dissociation of gaseous ZrCl3(NCO) into ZrCl3 and NCO; B2GP-PLYP-D3(BJ)//ωB97X-D3(BJ) (remark: not checked against measurements); bond dissociation energy D_0 5.21 eV
BCl(OH2) + Cl channel of gas-phase BCl2(OH2) dissociation; ωB97M-V//ωB97X-D3(BJ) (remark: not checked against measurements; a ligand is only loosely held, with no true bond); bond dissociation energy D_0 3.61 eV
the gas-phase dissociation HfCpMe → HfMe + Cp; CCSD(T)//ωB97X-D3(BJ) (remark: not checked against measurements); bond dissociation energy D_0 4.35 eV
InH2 + H channel of gas-phase InH3 dissociation; r2SCAN-D4//ωB97X-D3(BJ) (remark: not checked against measurements); bond dissociation energy D_0 2.92 eV